Computed values

| crystal | system | theory | remark | Hf 4f7/2 core-electron binding energy (CEBE) from the adsorbate-free substrate's vacuum level on a scale anchored to one measured line [eV] |
|---|---|---|---|---|
| amorphous HfO2 surface at a coverage of 6.7 OH per nm² | surface Hf atom (bonded to 6 O, and to N of the adsorbate; 3.2 Å below the adsorbate-free surface's top heavy atom) beside intact adsorbed NMe3, adsorbed at an areal density of 0.84/nm² | PBEsol ΔSCF on r2SCAN+rVV10 geometries | its lab check passed, but had no case like this; one small patch, and a learned potential made the glass; its calibration, in a metal, may not carry over; less sure for a transition metal in a compound | 20.41 |